{"compound": "ordered SnMgS0.5Se1.5", "space_group": "P3m1, no. 156", "method": "r²SCAN", "average electron effective mass [m_0]": 0.51}
{"compound": "Cu1 Nb1 O3", "space_group": "C2/m, no. 12", "method": "PBEsol", "remark": "doubtful", "average electron effective mass [m_0]": 1.86}
{"compound": "ordered W0.5Mo0.5O2", "space_group": "Amm2, no. 38", "method": "r²SCAN", "remark": "doubtful", "average electron effective mass [m_0]": 0.63}
{"compound": "ordered SrCd0.5Zn0.5OS", "space_group": "P3m1, no. 156", "method": "HSE06", "average electron effective mass [m_0]": 0.27}
{"compound": "BaAl2Ti2O8", "space_group": "P-3", "method": "LAK", "average electron effective mass [m_0]": 0.63}
{"compound": "Cd1 K1 Li1 O2", "space_group": "C2/m, no. 12", "method": "LDA", "average electron effective mass [m_0]": 0.38}
{"compound": "As1 Au2 K1 O4", "space_group": "I222, no. 23", "method": "r²SCAN", "average electron effective mass [m_0]": 0.49}
{"compound": "Al4As3Sb", "space_group": "P-4m2", "method": "MS1", "remark": "doubtful", "average electron effective mass [m_0]": 0.26}
{"compound": "Cs3TaSe4", "space_group": "I-42m", "method": "HSE06", "average electron effective mass [m_0]": 0.85}
{"compound": "Ag2 Mg1 S4 Sn1", "space_group": "I-42m, no. 121", "method": "r²SCAN", "average electron effective mass [m_0]": 0.20}
{"compound": "Br1 Cl2 Li2 Rb1", "space_group": "Immm, no. 71", "system": "-0.8% strain applied along the [010] axis", "method": "PBEsol", "average electron effective mass [m_0]": 0.39}
{"compound": "ordered ZnSe0.8Te0.2", "space_group": "P3m1, no. 156", "method": "PBEsol", "average electron effective mass [m_0]": 0.09}
{"compound": "Be1 Se2 Te1 Zn2", "space_group": "P3m1, no. 156", "method": "TASK", "average electron effective mass [m_0]": 0.20}
{"compound": "Bi2O3", "space_group": "P-421c", "method": "r²SCAN", "average electron effective mass [m_0]": 0.34}
{"compound": "Al1 La1 O6 P2", "space_group": "R-3m, no. 166", "system": "at a pressure of 5 GPa", "method": "HSE06", "average electron effective mass [m_0]": 0.59}
{"compound": "Cd1 Pb1 Rb2 Te4", "space_group": "P4/nbm, no. 125", "method": "r²SCAN", "remark": "doubtful: the gap is so narrow that the bands may be inverted", "average electron effective mass [m_0]": 0.44}
{"compound": "As1 Ba4 I1 Te2", "space_group": "I4/mmm, no. 139", "system": "in the Ba4SbTe2I lattice", "method": "PBEsol", "average electron effective mass [m_0]": 0.33}
{"compound": "zinc-blende cadmium sulphide", "space_group": "F-43m, no. 216", "system": "+1% strain applied along the [110] axis", "method": "mBJ", "average electron effective mass [m_0]": 0.25, "measured": "unstrained CdS (P63mc): electron mass = 0.2 m_e (at Γ)"}
{"compound": "alpha-molybdenum ditelluride", "system": "(11-20) in-plane biaxial strain of -0.75%", "method": "rVV10", "remark": "doubtful", "average electron effective mass [m_0]": 0.53}
{"compound": "C3 Cl3 N3", "space_group": "C2/c, no. 15", "system": "at a pressure of 8 GPa", "method": "r²SCAN+D4", "average electron effective mass [m_0]": 2.61}
{"compound": "Hf1 O5 Se1 Zr1", "space_group": "Pm, no. 6", "system": "-1.5% strain along [010], no Poisson relaxation", "method": "HSE06+D3", "remark": "doubtful", "average electron effective mass [m_0]": 0.69}
{"compound": "Cs1 Hg1 Se3 Y1", "space_group": "Cmcm, no. 63", "system": "+0.75% strain applied along the [010] axis", "method": "r²SCAN", "average electron effective mass [m_0]": 0.27}
{"compound": "Kr", "space_group": "P63/mmc", "method": "rVV10", "average electron effective mass [m_0]": 0.43, "measured": "Kr (solid, Fm-3m): electron mass = 0.5 m_e (from Wannier series of methyl iodide impurity, impurity absorption spectra)"}
{"compound": "K1 Li1 Te2 Zn1", "space_group": "I-4m2, no. 119", "method": "r²SCAN", "average electron effective mass [m_0]": 0.20}